First-principles data

- SiO2 on Si(001) under 1.5% biaxial tension, Si atom (bonded to 3 O at 1.62 to 1.64 Å and 1 Si at 2.42 Å; 1.2 Å from the defect's centre; 3.2 Å into the amorphous SiO2 from the interface) at an O vacancy (charge 0; 2.6 Å into the amorphous SiO2 from the interface) in a stack: r²SCAN ΔSCF on HSE06 geometries (remark: atoms' shifts narrowly missed their lab check; one small model of the interface; the frozen core made Si's shifts 12% too large in test molecules) Si 2p core-level shift relative to the same atom in the defect-free structure -0.80 eV
- nitrided SiO2 on the polar faces of 4H-SiC, Si atom (bonded to 1 H at 1.75 Å and 3 C at 1.82 to 1.86 Å; bonded to the added H; 6.0 Å into the 4H-SiC from the interface at the Si face (0001) of 4H-SiC) at interstitial H (charge +1; 4.5 Å into the 4H-SiC from the interface at the Si face (0001) of 4H-SiC) in a stack: PBEsol ΔSCF on HSE06 geometries (remark: atoms' shifts narrowly missed their lab check; one small model of the interface; the frozen core made Si's shifts 12% too large in test molecules) Si 2p core-level shift relative to the same atom in the defect-free structure 0.99 eV, initial-state part of the defect-induced Si 2p BE shift (same atom, with vs. without the defect) 1.08 eV, Si 2p chemical shift due to final-state effects, relative to the same atom in the defect-free system -0.09 eV
- SiO2 on Si0.75Ge0.25(001) pseudomorphic to Si, Si atom (bonded to 3 O at 1.62 to 1.66 Å and 1 Si at 2.47 Å; 1.3 Å from the defect's centre; 5.6 Å into the amorphous SiO2 from the interface) at an O vacancy (charge 0; 5.6 Å into the amorphous SiO2 from the interface) in a stack: r²SCAN ΔSCF on HSE06 geometries (remark: atoms' shifts narrowly missed their lab check; one small model of the interface; the alloy is an ordered stand-in; the frozen core made Si's shifts 12% too large in test molecules) Si 2p core-level shift relative to the same atom in the defect-free structure -0.61 eV
- diamond cubic Si (Fd-3m), Al on Si's site next to Au on Si's site, charge -2, atom: Si with 3 Si at 2.32 to 2.36 Å and 1 Au at 2.36 Å, 2.4 Å from the defect: PBEsol ΔSCF on r²SCAN geometries (remark: such values missed their lab check; one k-point can split like atoms by about 0.3 eV; the frozen core may make Si's shifts 10 to 20% too large) Si 2p core-level binding energy shift from the defect-free crystal -1.03 eV
- 4H-SiC (P63mc), N on C's site next to interstitial F, 4H polytype, charge 0, on the C site with 4 Si at 1.89 Å, atom: Si with 1 F at 1.80 Å, 3 C at 1.89 to 1.92 Å and 1 N at 2.02 Å, 1.8 Å from the defect: HSE06 ΔSCF on r²SCAN geometries (remark: such values missed their lab check; the frozen core may make Si's shifts 10 to 20% too large) Si 2p binding energy shift with respect to the corresponding site in the pristine bulk 0.95 eV, Si 2p core-level binding energy shift relative to the average over Si sites in the perfect crystal 0.96 eV
- HfO2/N-incorporated SiO2 on (001) silicon, Si atom (bonded to 1 O at 1.72 Å and 3 Si at 2.31 to 2.53 Å; 0.4 Å into the Si from the Si/SiO2 interface at the channel's upper face) in a stack: r²SCAN ΔSCF on HSE06 geometries (remark: atoms' shifts narrowly missed their lab check; one small model of the interface; the frozen core made Si's shifts 12% too large in test molecules) Si 2p chemical shift from the average binding energy in the bulk-like region of the elemental Si 1.17 eV
- low quartz (silica), complex of nitrogen at the oxygen position and the hydrogen interstitial, charge 0, atom: Si with 3 O at 1.62 Å and 1 N at 1.69 Å, 1.7 Å from the defect: PBEsol ΔSCF on r²SCAN geometries (remark: such values missed their lab check; the frozen core may make Si's shifts 10 to 20% too large) Si 2p core-level binding energy shift from the defect-free crystal -0.43 eV